Simulation summary

We ran HSE06 hybrid DFT on a near-interface V_N in a pseudomorphic Al0.5Ga0.5N/GaN(0001) heterostructure (GaN (000-1) N-face against Al0.5Ga0.5N, interface 2, 0.9 Å into GaN, site bonded to 1 Al + 3 Ga) (remark: one site in one model; this method missed its lab check) and found that its ε_vert(0→+1) − E_VBM(GaN) is 2.38 eV, its E_rel (q: 0 → +1, after the vertical transition) is 0.82 eV and its mass-weighted distortion ΔQ (+1/0) is 2.9 amu^½ Å. We ran r2SCAN+rVV10 on an unsupported slab model of β-Ga2O3(100) built from 6 cation layers of the C2/m crystal (hkl for a, b, c = 12.2, 3.0, 5.8 Å, (2×1) lateral supercell, no adsorbates, 2 Zn_Ga and 1 V_O in each 35 Å² surface cell, dopants mid-film) (remark: not checked against measurements) and found that its average bond-vector change from doping in the 1-from-surface cation layer, both-face mean is 0.01 angstrom, its average bond-vector change from doping in the 2-from-surface cation layer, both-face mean is 0.03 angstrom and its average bond-vector change from doping in the 3-from-surface cation layer, both-face mean is 0.32 angstrom. We ran r2SCAN+rVV10 on 5-atom Mn nucleus on an Ag(111) substrate (putative global minimum, unreacted with the surface) (remark: this method missed its lab check) and found that its −E_form per atom of the adsorbed cluster, relative to isolated adatoms (positive = stable) is 0.48 eV, its energy to remove one atom from the cluster as an isolated adatom is 0.77 eV, its per-atom atomisation energy of the adsorbed cluster into gas-phase atoms, leaving the clean slab is 2.50 eV and its E_frag (3 + 2 atoms, fragments adsorbed) is 1.13 eV. We ran PW6B95-D3(BJ) on a saddle from the learned potential OrbMol-v2 on the gas-phase ligand exchange Pt(CH3)2(cod) + AlH(CH3)2 → PtH(CH3)(cod) + Al(CH3)3 (cod: 1,5-cyclooctadiene) (remark: not checked against measurements; DFT didn't confirm this saddle) and found that its electronic energy of the transition state for step 2 of 2 on the singlet pathway relative to the separated reactants is -80.4 kJ/mol. When P trapped at a vacancy of Pt in PtAl2 (space group Fm-3m) (P next to 8 Al) is calculated with PBEsol on rescaled r2SCAN geometries (remark: not checked against measurements; the lowest interstitial has a host atom off its site, which may take a high barrier to reach; in the undisturbed crystal it would dissolve less, bind to vacancies much more strongly and perhaps move faster), the interstitial P–vacancy binding energy without zero-point correction (positive = attractive) is 2.31 eV and the P–vacancy binding energy (relative to interstitial P, positive for attraction, with r2SCAN ZPE correction) is 2.31 eV. We ran HSE06 hybrid DFT on an N vacancy with added H and F near the interface of Si3N4 on Si(001) (0.1 Å into the Si from interface 1) (remark: one site in one model; not checked against measurements) and found that its E_pass with H2 and F2 molecules, E_F at midgap of Si, negative means exothermic is -5.51 eV and its passivation reaction energy (negative if exothermic) from HF (Fermi level at mid-gap of Si) is -2.60 eV. When the band of the Mo-H stretch of MoH bonded to two N and O (one mode per cell) at the reacting site after the step O-Mo(NMe2)3* → O-MoH(NMe2)2* + MeN=CH2 (earlier: Mo(NMe2)4 binds at O-H and loses NMe2 as HNMe2) on low-cristobalite SiO2(101) (single-silanol coverage: 4.9 nm⁻²) (cell area 1.6 nm²) is calculated with r2SCAN+rVV10 (remark: such values missed their lab check in r2SCAN+rVV10; the product may have lower forms), the harmonic normal-mode frequency is 1810 1/cm, the 0→1 transition wavenumber (Morse oscillator estimate) is 1755 1/cm and the harmonic wavenumber ν̃ of the deuterated analogue (D instead of H) is 1290 1/cm. We ran rev-vdW-DF2 on an ordered monolayer of the sulfonic acid C6H6O3S (R-SO3H → RSO3* + ½ H2, R = phenyl) on bare Pt(111) substrate (grafting density 4.28 molecules/nm², 2 per simulation cell) (remark: not checked against measurements) and found that its work function of the bare surface is 5.99 eV. When a substitutional Mg impurity at the Hf site in Hf1 O2 (space group Pca21) (M_tot = 1 μ_B at q = -1, M_tot = 0 μ_B at q = -2) is calculated with HISS (remark: one charge is never the lowest (negative U)), the total mass-weighted distortion ΔQ (-1/-2) is 3.21 amu^½ Å and the maximum atomic displacement between charge states -1 and -2 is 0.18 angstrom. We ran B3LYP-D4/C-PCM on the third transition state in the aqueous cleavage of the Si-H bond of Si(SiH3)2(OH)-H (a cluster model of silicon) by water (helped by NH3) (3 further explicit waters, etchant at 1 mol/L, associative path; at this point: H transfer) and found that its Si–H distance to the leaving group is 4.440 angstrom and its imaginary-mode frequency ν_i (magnitude) is 1285 1/cm. When an ordered substitutional alloy with Pt occupying 1/16 of the Cu sites in Cu (space group Fm-3m) (neutral Im-3m Cu15Pt cell, [110] uniaxial tensile loading, all other stresses relaxed to zero) is calculated with r2SCAN meta-GGA, the σ_true (tension, ε = 10%) is 4.81 GPa. We ran harmonic transition-state theory on r2SCAN+rVV10//rev-vdW-DF2 on the reaction Ru(CH2CHCHCH2)(PhEt)* → Ru(CH2CHCHCH)(PhEt)* + H* on Ru(10-15) (PhEt: ethylbenzene) (remark: the same calculation in rev-vdW-DF2 missed its lab check on barriers; an adsorbate's ring lies on the surface, and has nearly left its metal) and found that its log10(k_rev/s⁻¹) at 300 °C, per site at unit coverages is -9.1. We ran r2SCAN on HSE06 geometries on a substitutional Tc impurity at the Ti site in antiferrodistortive SrTiO3 (charge 0, spin 3/2, about C1 symmetry, nucleus: O with 1 Tc at 1.97 Å, 1 Ti at 1.99 Å and 3 Sr at 2.65 to 2.77 Å, 1.97 Å from the atom with the most spin) (remark: some of the distortion may be the host's own) and found that its ¹⁷O quadrupolar coupling constant C_Q is -2.84 MHz and its spin-up minus spin-down electron count in the atom's Voronoi cell is 0.115 electrons. We ran LAK on r2SCAN geometries on an O atom (bonded to 4 Zn; 3.79 Å from the defect) at an O vacancy (charge 0; the missing O was bonded to 1 In and 3 Zn; nearest metals Zn at 1.6 Å, In at 1.6 Å, Zn at 2.2 Å, Zn at 2.8 Å and In at 3.3 Å) in amorphous In-Zn oxide (In:Zn = 1:2) (remark: such values missed their lab check; a learned potential made the glass; it may ionize in a larger cell) and found that its ¹⁷O quadrupolar coupling constant C_Q is 1.73 MHz. We ran LAK on r2SCAN geometries on a Ga atom (bonded to 5 O; 3.89 Å from the defect) at interstitial H (charge -1; as H on metal; nearest metals In at 1.8 Å, In at 2.0 Å, Ga at 2.8 Å, Ga at 2.8 Å and In at 3.2 Å) in amorphous indium gallium oxide with an atomic In:Ga ratio of 1:5 (remark: such values missed their lab check; a learned potential made the glass; usually not the lowest form at this charge; includes a lasting rearrangement of the glass) and found that its ⁷¹Ga quadrupolar coupling constant C_Q is 24.5 MHz. We ran HSE06 hybrid DFT on the complex formed by a missing C atom and a substitutional Ti impurity at the Si site in 4H-SiC (lowest-energy structure taken separately for each charge) (remark: the spin is unsure; not checked against measurements) and found that its change in defect formation energy at -1.5% volumetric strain under hydrostatic deformation, charge state 0 is 1 meV, its change in defect formation energy at +1.5% volumetric strain under hydrostatic deformation, charge state 0 is -11 meV, its formation energy at -2% (001) biaxial strain relative to the unstrained crystal, q = 0 is -221 meV, its formation energy at +2% (001) biaxial strain relative to the unstrained crystal, q = 0 is 72 meV, its change in defect formation energy at -1% strain under uniaxial stress along [100] for charge state 0, most favorable orientation is -114 meV and its change in defect formation energy at +1% strain under uniaxial stress along [100] for charge state 0, most favorable orientation is -13 meV.